Simulation summary

compound; symmetry; method; frequency of the lowest Γ-point optical mode (negative values denote imaginary frequencies) [cm^-1]; mean phonon thermal conductivity κph at a temperature of 300 K [W m⁻¹ K⁻¹]; lattice contribution to the thermal conductivity normal to the c axis at room temperature [W m⁻¹ K⁻¹]; lattice thermal conductivity κL along c at room temperature [W m⁻¹ K⁻¹]; κl,avg (300 K, no isotope scattering) [W m⁻¹ K⁻¹]
AlPSiS; P3m1; rev-vdW-DF2; 92.38; 37.37; 54.24; 3.630; 38.04